Calculated properties

compound, symmetry, system, functional, remark, formation energy [eV]
CaTiO₃, R-3, "V_O⁰, 40-atom simulation cell, with respect to the elemental phases", DFT (PBEsol), -, 5.9
La₄SnAsS₂, P2/m, "V_La⁰ (next to 1 As, 3 S and 2 Sn), 32-atom simulation cell, with respect to the elemental phases", vdW-DF3-opt1, doubtful: it includes the strain energy of another functional's geometry, 4.0
WPdNi4, F-43m, "neutral W vacancy, 24-atom cell, from the pure elements", rVV10, -, 2.6
TaIrCoAl, P4mm, "Al_Ta⁰, 32-atom simulation cell, with respect to the elemental phases", r2SCAN+rVV10, -, 0.2
Ca2RhPt3, R-3m, "neutral O interstitial, 24-atom cell, from the pure elements", DFT (PBEsol), -, -0.7
Hf₃ZrNb₂N₆, P-6m2, "V_Hf⁰ (site 2 of 2), 48-atom simulation cell, with respect to the elemental phases", DFT (PBEsol), -, 3.7
KNa₂Au₃P₂, R-3m, "V_Na⁰, 32-atom simulation cell, with respect to the elemental phases", optB88-vdW, doubtful: it includes the strain energy of another functional's geometry, 1.5
TiV₃C₂Ge₂, P3m1, "Ge_V⁰ (site 2 of 3), 32-atom simulation cell, with respect to the elemental phases", r2SCAN meta-GGA, -, 4.9
Mg₃Pd₄Al₂, P-3m1, "Mg_Al⁰, 36-atom simulation cell, with respect to the elemental phases", PET-OMat-S (machine-learned potential), -, 0.3
Ag₄Cu, C2/m, "Nᵢ⁰, 30-atom simulation cell, Cu-rich chemical potentials", r2SCAN meta-GGA, -, 2.3
WMo₂VS₈, P-6m2, "Vac_S⁰ (site 4 of 4), 36-atom simulation cell, with respect to the elemental phases", DFT (PBEsol), doubtful: it includes the strain energy of another functional's geometry, 1.6
Mg₂InN, R-3m, "V_In⁰, 28-atom simulation cell, with respect to the elemental phases", SCAN, doubtful: it includes the strain energy of another functional's geometry, 0.6
Hf4NbC5, C2/m, "neutral Hf vacancy (site 1 of 2), 30-atom cell, from the pure elements", PET-OMat-S (machine-learned potential), -, 8.8
TaWSSe₃, P3m1, "V_Ta⁰ (next to 6 Se), 36-atom simulation cell, with respect to the elemental phases", optB88-vdW, doubtful: it includes the strain energy of another functional's geometry, 3.8
Au7GaSn2Sb2, I4/mmm, "neutral Sn-on-Au antisite (12-fold site), 24-atom cell, from the pure elements", SOGGA, doubtful: it includes the strain energy of another functional's geometry, 0.5
Y₂Sc₄Ge₃O₂, I4/mmm, "V_Y⁰, 33-atom simulation cell, with respect to the elemental phases", DFT (PBEsol), -, 3.5
Sc₃In₃Al₂N₈, P3m1, "Sc_Al⁰ (site 1 of 2), 32-atom simulation cell, with respect to the elemental phases", MACE-MPA-0 (machine-learned potential), -, -0.5
InSb₅Te₉, P3m1, "V_Te⁰ (site 4 of 9), 45-atom simulation cell, with respect to the elemental phases", HSE06 hybrid DFT, doubtful: it includes the strain energy of another functional's geometry, 1.5
Ni₇Sn, P-6m2, "V_Ni⁰ (site 3 of 3), 24-atom simulation cell, Ni-rich chemical potentials", HSE06 hybrid DFT, doubtful: it includes the strain energy of another functional's geometry, 0.6
InAl₂NP₂, Imm2, "V_In⁰, 30-atom simulation cell, with respect to the elemental phases", r2SCAN meta-GGA, -, 4.6
In₃Ga₃As₂Sb₄, P3m1, "V_In⁰ (site 1 of 3), 36-atom simulation cell, with respect to the elemental phases", MACE-MPA-0 (machine-learned potential), -, 1.1
Sn₄S₃Se₂Te₃, P3m1, "S_Sn⁰ (site 1 of 4), 36-atom simulation cell, with respect to the elemental phases", r2SCAN+D3(BJ), -, 1.3
InGa₅AlSb₇, Cm, "Sb_Ga⁰ (site 4 of 5), 28-atom simulation cell, with respect to the elemental phases", DFT-LDA, doubtful: it includes the strain energy of another functional's geometry, 1.5
Au₁₃Ag₃, Amm2, "V_Ag⁰ (next to 2 Ag and 10 Au), 32-atom simulation cell, Au-rich chemical potentials", SevenNet-0 (machine-learned potential), -, 0.3
Ba₉In₄N, P-1, "V_Ba⁰ (3-fold site), 28-atom simulation cell, with respect to the elemental phases", MACE-MPA-0 (machine-learned potential), -, 1.2
Cd₂P₂O₇, P-1, "V_P⁰ (site 1 of 2), 44-atom simulation cell, with respect to the elemental phases", HSE06 hybrid DFT, -, 11.3
LaRhGa, P4/nmm, "Hᵢ⁰, 24-atom simulation cell, with respect to the elemental phases", DFT (PBEsol), -, -0.7
K3PdH5, P4/mbm, "neutral Pd vacancy, 36-atom cell, from the pure elements", DFT-LDA, doubtful: it includes the strain energy of another functional's geometry, 3.0
MgTl₂SnS₄, I-42m, "V_Sn⁰, 32-atom simulation cell, with respect to the elemental phases", r2SCAN+rVV10, doubtful: the cell's symmetry or starting geometry may have kept it from a lower structure, 6.1
InCr3VTe8, R3m, "neutral Cr-on-Te antisite (next to 2 Cr and 1 V), 26-atom cell, from the pure elements", r2SCAN meta-GGA, -, 2.3
YPd3Au4, C2/m, "neutral Y interstitial, 32-atom cell, from the pure elements", r2SCAN+SOC, doubtful: it includes the strain energy of another functional's geometry, -1.5
TlPdF₃, Pm-3m, "V_Pd⁰, 40-atom simulation cell, with respect to the elemental phases", DFT (PBEsol), -, -1.1